[MACE-MPA-0 (machine-learned potential)] CsCl₂ [I4/mmm, no. 139], -1.5% uniaxial strain along [100], other dimensions held: energy relative to the unstrained cell = 0.493 meV/atom, uniaxial stress, positive in tension = -0.239 GPa
[DFT-PBEsol] In₂Tl₃Cl₂Br₃ [Cm, no. 8], -1.2% biaxial strain in the (001) plane: energy relative to the unstrained cell = 0.685 meV/atom, mean in-plane stress, positive in tension = -0.272 GPa
[MACE-MPA-0 (machine-learned potential)] ZrSc₂Ba₃O₉ [P-3m1, no. 164], +4.5% biaxial strain in the (11-20) plane, other dimensions held: energy relative to the unstrained cell = 45.76 meV/atom, mean in-plane stress, positive in tension = 9.634 GPa
[DFT-PBEsol] MgV2S6 [C2/m], +1.5% biaxial strain in the (001) plane: energy relative to the unstrained cell = 1.830 meV/atom, mean in-plane stress, positive in tension = 0.868 GPa
[SevenNet-l3i5 (machine-learned potential)] Hg₄CdSeTe₄ [R3m, no. 160], +4.5% biaxial strain in the (11-20) plane: energy relative to the unstrained cell = 25.17 meV/atom, mean in-plane stress, positive in tension = 2.458 GPa
[vdW-DF2] chalcopyrite SnZnAs₂, -0.8% uniaxial strain along [001]: energy relative to the unstrained cell = 0.262 meV/atom, uniaxial stress, positive in tension = -0.357 GPa
[DFT-PBEsol] Cd3Zn3S2Se4 [P3m1], +0.8% uniaxial strain along [1-100]: energy relative to the unstrained cell = 0.270 meV/atom, uniaxial stress, positive in tension = 0.452 GPa
[SG4] Al₆PdCa [P4/mmm, no. 123], -1.6% biaxial strain in the (001) plane (remark: doubtful): energy relative to the unstrained cell = 3.181 meV/atom
[PET-OMAD-S (machine-learned potential)] Al₂GaN₃ [I4/mmm, no. 139], -1.6% biaxial strain in the (001) plane: energy relative to the unstrained cell = 6.549 meV/atom, mean in-plane stress, positive in tension = -7.949 GPa
[DFT (LDA)] Cd3Hg3Se5Te [P3m1], -1.5% biaxial strain in the (10-10) plane, other dimensions held: energy relative to the unstrained cell = 4.985 meV/atom, mean in-plane stress, positive in tension = -1.916 GPa
[SOGGA] AgMg2GaO4 [I-42m], +3.38% shear strain between [001] and [100]: energy relative to the unstrained cell = 2.146 meV/atom, shear stress = 1.666 GPa
[DFT (r2SCAN)] AuAsO2 [P21/m], +0.8% biaxial strain in the (001) plane: energy relative to the unstrained cell = 0.310 meV/atom, mean in-plane stress, positive in tension = 0.402 GPa
[DFT (r2SCAN)] ordered CaSe₀.₈Te₀.₂ [I4/m, no. 87], -3% biaxial strain in the (001) plane, other dimensions held: energy relative to the unstrained cell = 22.11 meV/atom, mean in-plane stress, positive in tension = -4.692 GPa
[PET-OMAD-S (machine-learned potential)] GaAlB2N4 [Amm2], +1.6% biaxial strain in the (001) plane, other dimensions held: energy relative to the unstrained cell = 7.383 meV/atom, mean in-plane stress, positive in tension = 8.722 GPa
[DFT (r2SCAN)] GaAuYMg [F-43m, no. 216], +1% uniaxial strain along [110]: energy relative to the unstrained cell = 0.593 meV/atom, uniaxial stress, positive in tension = 0.895 GPa
[DFT-PBEsol] TiCs₂Br₅I [I4mm, no. 107], -0.5% biaxial strain in the (110) plane: energy relative to the unstrained cell = 0.092 meV/atom, mean in-plane stress, positive in tension = -0.087 GPa